DFT results

According to DFT (PBEsol), K3Ta2BiO9 (P-3m1, No. 164) has a lowest optical phonon at the zone centre (negative if imaginary) of 130.3 cm⁻¹, a mean electronic relative permittivity of 5.534 and a long-wavelength refractive index (mean over directions) of 2.352.